DFT results

Ag2In2Te3S (C2), self-trapped hole / r2SCAN+rVV10 (remark: no self-trapped carrier was found) / self-trapping energy E_ST 0.00 eV